rhombohedral HPd6Pm (R-3) was studied in r2SCAN, where its formation energy equals -0.4 eV/atom.

Within r2SCAN, Ca4Gd4Ti4Ta3NbO28 (P2/m) is found to have a formation energy of -3.5 eV/atom.